Simulation summary

compound & symmetry & case & method & remark & substitutional energy [eV] \\
\hline
La$_{3}$Sb & Pm$\bar{3}$m & gallium at the antimony position, 1 in 8 & SG4 & doubtful: it includes the strain energy of another functional's geometry & 1.65 \\
TaZr$_{2}$Ba$_{3}$O$_{9}$ & P$\bar{3}$m1 & nitrogen at the oxygen position (next to 2 Zr), 1 in 18 & r2SCAN+rVV10 & - & 2.83 \\
Ca2PdAu3In2 & P3m1 & Ba substituting for Ca (14-fold site), 1 in 8 & PET-MAD-S 1.6 (machine-learned potential) & - & 0.59 \\
Sn$_{2}$LaMg & I$\bar{4}$2m & gold at the magnesium position, 1 in 8 & PET-OMat-S (machine-learned potential) & - & -0.04 \\
Zn$_{11}$Sr & I4$_{1}$/amd & silver at the zinc position (site 3 of 3), 1 in 22 & DFT-HSE06 & - & -0.01 \\
BiLa$_{3}$O$_{6}$ & R$\bar{3}$ & bromine at the oxygen position (site 2 of 2), 1 in 24 & MACE-MPA-0 (machine-learned potential) & - & 2.13 \\
zinc-blende boron arsenide & - & antimony at the boron position, 1 in 27 & DFT-PBEsol & - & 5.11 \\
Zr$_{2}$CuSb$_{3}$ & P$\bar{4}$m2 & arsenic at the antimony position (8-fold site), 1 in 12 & SevenNet-l3i5 (machine-learned potential) & - & -0.30 \\
Al$_{6}$AuBa & P4/mmm & gallium at the aluminum position (5-fold site), 1 in 24 & DFT-PBEsol & - & -0.49 \\
Cr$_{4}$NbHf & F$\bar{4}$3m & manganese at the chromium position, 1 in 16 & DFT-r2SCAN & - & -0.05 \\
M-type LuTaO4 & C2/c & Sb substituting for Lu, 1 in 4 & DFT-PBEsol & - & 6.68 \\
Zr$_{3}$CN$_{2}$ & P$\bar{6}$m2 & phosphorus at the nitrogen position (site 1 of 2), 1 in 12 & DFT-PBEsol & - & 2.86 \\
copper(II) tantalate (CuTa$_{2}$O$_{6}$) & Imm2 & titanium at the tantalum position, 1 in 8 & DFT-PBEsol & - & 1.35 \\
Ni$_{3}$RuV$_{3}$Si$_{5}$ & R3m & chromium at the vanadium position (site 2 of 3), 1 in 9 & r2SCAN+rVV10 & doubtful: it includes the strain energy of another functional's geometry & 0.74 \\
ordered In$_{0.75}$Al$_{0.25}$Sb & I$\bar{4}$2m & mercury at the indium position (site 2 of 2), 1 in 12 & N12 & doubtful: it includes the strain energy of another functional's geometry & 0.66 \\
Al$_{3}$Ga$_{4}$N$_{7}$ & Cm & zinc at the gallium position (site 4 of 4), 1 in 8 & DFT-HSE06 & doubtful: it includes the strain energy of another functional's geometry & 3.23 \\
FeLaSi$_{2}$ & Cmcm & arsenic at the silicon position (5-fold site), 1 in 16 & r2SCAN+SOC & doubtful: it includes the strain energy of another functional's geometry & -0.19 \\
BiAlCd$_{2}$O$_{6}$ & R3 & silver at the cadmium position (site 2 of 2), 1 in 8 & r2SCAN+D3(BJ)-ATM & - & 3.30 \\
MnBa$_{2}$O$_{3}$ & C2/c & lanthanum at the barium position (site 2 of 2), 1 in 8 & r2SCAN+rVV10 & not the ground state; doubtful: it includes the strain energy of another functional's geometry & -0.27 \\
orthorhombic CuSrO$_{2}$ & - & niobium at the copper position, 1 in 8 & PET-MAD-S 1.6 (machine-learned potential) & - & -3.83 \\
Hf5GaSb3 & P63/mcm & Bi substituting for Sb, 1 in 12 & DFT-PBEsol & - & 0.93 \\
Al$_{11}$Hf$_{5}$ & P4mm & zinc at the aluminum position (site 2 of 7), 1 in 22 & DFT-PBEsol & - & 0.07 \\
GaPdLa & P31m & zinc at the gallium position, 1 in 9 & DFT-r2SCAN & - & 0.53 \\
ordered InSe$_{0.75}$S$_{0.25}$ & R3m & tin at the indium position (site 1 of 4), 1 in 16 & DFT (LDA) & doubtful: it includes the strain energy of another functional's geometry & 1.25 \\
AuPd$_{3}$Sb$_{8}$ & R$\bar{3}$ & bismuth at the antimony position (next to 1 Au, 2 Pd and 1 Sb), 1 in 16 & DFT-PBEsol & - & 0.27 \\
InHf$_{2}$Ba$_{3}$O$_{9}$ & P$\bar{3}$m1 & strontium at the barium position (site 1 of 2), 1 in 6 & SevenNet-0 (machine-learned potential) & doubtful & 0.11 \\
CBTS (BaCu$_{2}$SnS$_{4}$) & P3$_{1}$21 & selenium at the sulfur position (site 1 of 2), 1 in 12 & MACE-MPA-0 (machine-learned potential) & - & 0.14 \\
Au$_{2}$YMg & P6$_{3}$/mmc & indium at the magnesium position, 1 in 8 & DFT-r2SCAN & - & 0.11 \\
Ti$_{8}$C$_{5}$ & R$\bar{3}$m & sulfur at the carbon position (site 3 of 3), 1 in 10 & DFT-HSE06 & - & 0.35 \\
ordered Ga$_{0.625}$Al$_{0.375}$As$_{0.75}$Sb$_{0.25}$ & Pm & tin at the antimony position (next to 1 Al and 3 Ga), 1 in 4 & DFT (LDA) & doubtful: it includes the strain energy of another functional's geometry & 0.74 \\
Sn3PtS7Se & Cm & N substituting for S (site 4 of 5), 1 in 14 & DFT (LDA) & doubtful: it includes the strain energy of another functional's geometry & 2.63 \\
GeBi$_{2}$Te$_{4}$ & R$\bar{3}$m & zirconium at the bismuth position, 1 in 8 & rVV10 & - & -0.96 \\